Calculated properties

formula & symmetry & case & theory & remark & substitutional energy [eV] \\
\hline
Cu$_{4}$HfSc$_{5}$ & P4/mmm & Ta dopant on a Hf site, 1 out of 4 & rev-vdW-DF2 & doubtful: it includes the strain energy of another functional's geometry & 0.49 \\
Ga$_{2}$ZnMn & P4/mmm & Re dopant on a Mn site, 1 out of 8 & PBEsol & - & 1.02 \\
magnesium aluminate spinel & Fd-3m & Sn dopant on a Mg site, 1 out of 8 & HSE06 & doubtful: two programs disagree under PBEsol & 6.70 \\
Rh$_{2}$LaSi$_{2}$N & I4/mmm & P dopant on a N site, 1 out of 5 & HSE06 & doubtful: it includes the strain energy of another functional's geometry & 1.99 \\